## Rb₄PdPtH₄ (Cmmm, no. 65)
DFT-r2SCAN results
hole mass (harmonic mean over directions): 0.697 m_e